Calculated properties

When LaPd4Se2 (P42/mnm) is calculated with DFT (r2SCAN), the interband ε2 (0.5 eV) is 15, the interband ε2 (0.75 eV) is 13, the interband ε2 (1 eV) is 13, the interband ε2 (1.25 eV) is 21, the interband ε2 (1.5 eV) is 28 and the interband ε2 (2 eV) is 18.

When α-Co3Sn2 is calculated with DFT (r2SCAN), the states at the Fermi level is 0.63 per eV per atom.

We ran DFT (r2SCAN) on monoclinic Cm4TiO4Se4 (C2/m, no. 12) and found that its mean Bader basin volume (Cm) is 18.4 Å³, its mean Bader basin volume (Ti) is 8.7 Å³, its mean Bader basin volume (O) is 11.9 Å³ and its mean Bader basin volume (Se) is 33.7 Å³.

We ran r2SCAN+rVV10 on orthorhombic BaCuLuSe3 (Cmcm, no. 63) and found that its energy above hull is 0.0 meV/atom, its cohesive energy is 4.99 eV/atom and its density is 6.86 g/cm³.

We ran DFT (r2SCAN) on tetragonal B7Mg3O13S (I-4c2, no. 120) and found that its net magnetic moment is 0.04 μB per atom.

When NbVPd2 (P4/mmm) is calculated with DFT (r2SCAN), the formation energy is -0.25 eV per atom.

When triclinic Cu2F12Ra2V (P-1, no. 2) is calculated with r2SCAN+U, the mean Bader charge (Ra) is 1.81 e, the mean Bader charge (Cu) is 1.43 e, the mean Bader charge (V) is 2.45 e and the mean Bader charge (F) is -0.74 e.

We ran r2SCAN+U on triclinic FeGeLa2O6 (P-1, no. 2) and found that its electrons per atom (filled shells, Ge 4s) is 0.6, its band centre from the valence band top (filled shells, Ge 4s) is -9.09 eV, its electrons per atom (filled shells, Ge 4p) is 0.9, its band centre from the valence band top (filled shells, Ge 4p) is -6.21 eV, its electrons per atom (filled shells, O 2p) is 4.9 and its band centre from the valence band top (filled shells, O 2p) is -3.91 eV.

We ran DFT (r2SCAN) on MgZn2Ga2 (I4/mmm) and found that its absorption of a small sphere in water (400 to 700 nm) is 6.0 μm²/μm³ and its absorption of a small sphere in water (700 to 1350 nm) is 2.9 μm²/μm³.

When Sc3HfSb4 (Cmmm) is calculated with r2SCAN+rVV10 (remark: metallic, and in good metals electrons carry most of the heat), the bulk over shear modulus is 1.71, the longitudinal sound speed is 4.61 km/s, the transverse sound speed is 2.64 km/s, the mean sound speed is 2.94 km/s, the Debye temperature is 300 K and the minimum lattice thermal conductivity is 0.65 W/(m K).

When hexagonal B6Cr2Ta (P6/mmm, no. 191) is calculated with DFT (r2SCAN), the interband ε2 (3 eV) is 14 and the interband ε2 (5 eV) is 10.

We ran DFT (r2SCAN) on orthorhombic CuGa2Y (Cmmm, no. 65) and found that its mean Bader basin volume (Y) is 16.3 Å³, its mean Bader basin volume (Cu) is 16.5 Å³ and its mean Bader basin volume (Ga) is 20.2 Å³.

When monoclinic C9H16N2O7S (P2_1, no. 4) is calculated with r2SCAN+rVV10, the nearest neighbours (H–O) is 0.98 Å, the nearest neighbours (H–N) is 1.03 Å, the nearest neighbours (C–H) is 1.09 Å, the nearest neighbours (C–O) is 1.21 Å, the nearest neighbours (C–C) is 1.35 Å and the nearest neighbours (C–N) is 1.37 Å.

When orthorhombic AtBr5Cs2Nb (Fmm2, no. 42) is calculated with r2SCAN+rVV10, the electron mass (along c) is 0.90 m_e and the electron mass (along a) is 1.2 m_e.

When triclinic C2H8AgN2O4Re (P-1, no. 2) is calculated with r2SCAN + spin-orbit coupling, the valence spin splitting is 0.00 meV, the valence spin splitting coefficient α is 0.00 eV Å, the conduction spin splitting is 0.00 meV and the conduction spin splitting coefficient α is 0.00 eV Å.

When tetragonal SiVZr (I4/mmm, no. 139) is calculated with DFT (r2SCAN), the states at the Fermi level per eV per atom of its element (Zr 4d) is 0.45, the states at the Fermi level per eV per atom of its element (V 3d) is 0.64 and the states at the Fermi level per eV per atom of its element (Si 3p) is 0.12.

When monoclinic F4HgRb (C2/c, no. 15) is calculated with DFT (r2SCAN), the volume is 18.1 Å³ per atom.

We ran r2SCAN + spin-orbit coupling on cubic H (Pa-3, no. 205) and found that its valence spin splitting is 0.00 meV, its valence spin splitting coefficient α is 0.00 eV Å, its conduction spin splitting is 0.00 meV and its conduction spin splitting coefficient α is 0.00 eV Å.

We ran r2SCAN+rVV10 on Hg3SeS (P21/m) and found that its electrons per atom (filled shells, Hg 5d) is 10, its band centre from the valence band top (filled shells, Hg 5d) is -6.55 eV, its electrons per atom (filled shells, Se 4p) is 4.9, its band centre from the valence band top (filled shells, Se 4p) is -2.52 eV, its electrons per atom (filled shells, S 3p) is 5.0 and its band centre from the valence band top (filled shells, S 3p) is -2.83 eV.

We ran DFT (r2SCAN) on RbZn13 (Fm-3c) and found that its reflectance (450 nm) is 70 %, its reflectance (550 nm) is 68 %, its reflectance (633 nm) is 70 % and its reflectance (650 nm) is 71 %.

When orthorhombic BNbPt (Cmcm, no. 63) is calculated with DFT (r2SCAN), the mean Bader charge (Nb) is 1.53 e, the mean Bader charge (Pt) is -0.78 e and the mean Bader charge (B) is -0.75 e.

When tetragonal BaFMgSb (P4/nmm, no. 129) is calculated with r2SCAN+rVV10, the quadrupole coupling size (Mg) is 0.261 MHz, the highest NQR line (Mg) is 0.078 MHz, the field gradient Vzz (Sb) is 0.58 ×10²¹ V/m², the field gradient's asymmetry (Sb) is 0.00, the quadrupole coupling size (Sb) is 7.58 MHz and the highest NQR line (Sb) is 2.27 MHz.

We ran DFT (r2SCAN) on tetragonal B2NNi2Sr (I4/mmm, no. 139) and found that its volume is 11.2 Å³ per atom.

When rhombohedral CoMo3Zr2 (R-3m, no. 166) is calculated with DFT (r2SCAN), the largest spin moment within a sphere is 1.57 μB.